compound  space group  system  theory  remark  quadrupole coupling eQVzz/h of ²⁷Al [MHz]  net spin on the atom (in its Voronoi cell) [electrons]
wurtzite AlN  P63mc  Mn on Al's site, charge -1, spin 5/2, about C3v symmetry, nucleus: Al with 4 N at 1.85 to 1.90 Å, 3.09 Å from the atom with the most spin, mean of 3 alike  PBEsol on HSE06 geometries  -  -2.51  0.010
alpha-Al2O3  R-3c  Ga on Al's site next to Zr on Al's site, charge 0, spin 1/2, about C1 symmetry, nucleus: Al with 6 O at 1.80 to 2.00 Å, 3.25 Å from the atom with the most spin  r²SCAN on HSE06 geometries  this charge is never the stable one  -4.30  0.005